Calculated properties

clean Rh(111) surface, surface Rh atom (bonded to H and 9 Rh, and to C of the adsorbate; 0.3 Å above the adsorbate-free surface's top heavy atom) beside the adsorbed product of the step C5H5* → C5H4* + H* (earlier: Cp is adsorbed alone), coverage 1.01 per nm² / r2SCAN ΔSCF on r2SCAN+rVV10 geometries (remark: its lab check passed, but had no case like this; the product may have lower forms) / core-level Rh 3d5/2 binding energy (from the Fermi level, calibrated to one measured line) 307.26 eV / core-level Rh 3d5/2 binding-energy shift (relative to the substrate's own line) 0.04 eV / initial-state part of the Rh 3d5/2 shift (relative to the substrate's own line) -0.23 eV / final-state (screening) part of the Rh 3d5/2 shift (relative to the substrate's own line) 0.27 eV